Calculated properties

r²SCAN+rVV10 gives InZnMoF6(11-20) [P312] (t_film = 11.0 Å) (remark: doubtful: it includes the strain energy of another functional's geometry) a surface energy γ of 0.6 J/m^2.
PBEsol gives arsenic replacing carbon (As_C) (next to 4 Nb) in Nb2ZrSi2C5 [P3m1] (1/20 substitution) an electronic density of states near the Fermi level (within about 0.4 eV) of 0.255 states/eV per atom.
PBEsol gives Al4RhLaSi2 [P4/mmm] an electronic density of states near the Fermi level (within about 0.4 eV) of 0.320 states/eV per atom.
PBEsol gives L10 CdPd a formation enthalpy of -0.4 eV per atom.
r2SCAN gives In substituting for Ag (next to 10 Ag and 2 Au) in Au2Ag7 [P-31m] (1 in 21) an a-axis lattice constant of 5.047 Å, a lattice constant c of 7.131 Å, an average distance from the dopant site to its 12 nearest neighbors of 2.929 Å and a relative variation of the volume per atom of 1.060 %.
BEEF-vdW predicts that the (100) surface of InMnF3 [Ama2] (6.1 Å film) (remark: not the ground state) has a theoretical bandgap energy of 2.2 eV.
LDA gives ordered Mg2.5Zn0.5Ag2 [P4/mmm] (remark: doubtful) an electronic density of states near the Fermi level (within about 0.4 eV) of 0.266 states/eV per atom.
LDA gives Ag8SbAsP [C2] a theoretical bandgap energy of 0.0 eV.
HISS predicts that ReU3O12 [Im-3m] (remark: doubtful) has an electronic density of states near the Fermi level (within about 0.4 eV) of 0.198 states/eV per atom and a spin polarization near the Fermi level of 97.23 %.
rVV10 predicts that CaSn2Br6 [C2/m] (remark: doubtful) has a reciprocal of the direction-averaged inverse hole effective mass of 0.862 m_0.
r2SCAN predicts that PtTa(010) [Cmcm] (t_film = 10.4 Å) has an E_vac − E_F of 4.0 eV.
HSE06 gives neutral antisite boron on the rhodium sublattice (B_Rh) in Rh6Ti2B [Fm-3m] (36-atom supercell, elemental reference states) (remark: doubtful: it includes the strain energy of another functional's geometry) an energy of formation of 1.2 eV.